Computed values

- Fe9Ge [C2/m]: DFT (PBEsol) (remark: without LO-TO splitting) highest Γ-point phonon frequency 315 1/cm
- Ga₅P₂Sb₃ [No. 44]: PET-OMat-S (machine-learned potential) atomic volume 26.0 Å3/atom